Calculated properties

compound	symmetry	method	net magnetic moment μ [μB per atom]
orthorhombic S8TaVW2	Pmm2	r2SCAN+rVV10	0.00
tetragonal CaLaSb	I4/mmm	r2SCAN+rVV10	0.00
Cu2Mn3TiS8	R-3m	r2SCAN	0.79
Zr12TiAl3	P4/mmm	r2SCAN	0.00
orthorhombic AlMn2Pt5	Pbam	r2SCAN	0.00
tetragonal IrO5Rb4	I4	r2SCAN	0.00
triclinic Br8CaCo2Tl	P-1	r2SCAN+U+rVV10	0.00
monoclinic C3Mn4Ti2Zn3	C2/c	r2SCAN	0.00
monoclinic F7MoRb3	Cm	r2SCAN+U	0.18
tetragonal Cl7CsCu2K2	I4/mmm	r2SCAN+rVV10	0.00
hexagonal C2CuTi4Zn	P-6m2	r2SCAN	0.05
monoclinic CuLiO4Sn	C2/m	r2SCAN	0.00
orthorhombic F6Fe2Mg	Pnnm	r2SCAN+U	0.00
tetragonal AsGdOZn	P4/nmm	r2SCAN	0.00
orthorhombic AuCu3La3	Imm2	r2SCAN	0.08
monoclinic InMoO4	P21/c	r2SCAN+U	0.17